RPBE//rev-vdW-DF2 gives SiH3-covered Si-terminated C54-TiSi2(111) (slab cell with a surface area of 1.36 nm²) (remark: not checked against measurements; the surface itself rearranges; at best metastable in rev-vdW-DF2) a mean energy of formation per adsorbate from SiH4(g) and H2(g) at 8.8 per nm² of 0.30 eV.

optB88-vdW//rev-vdW-DF2 predicts that CHC* on Mo(111) (slab cell with a surface area of 1.2 nm²) has a mean energy of formation per adsorbate from CH4(g) and H2(g) at 0.8 per nm² of 1.42 eV, a mean energy of formation per adsorbate from CH4(g) and H2(g) at 2.5 per nm² of 1.25 eV, a mean energy of formation per adsorbate from CH4(g) and H2(g) at 5.0 per nm² of 1.33 eV, a mean energy of formation per adsorbate from CH4(g) and H2(g) at 5.8 per nm² of 1.33 eV, a mean energy of formation per adsorbate from CH4(g) and H2(g) at 6.7 per nm² of 1.61 eV and a mean energy of formation per adsorbate from CH4(g) and H2(g) at 7.5 per nm² of 1.83 eV.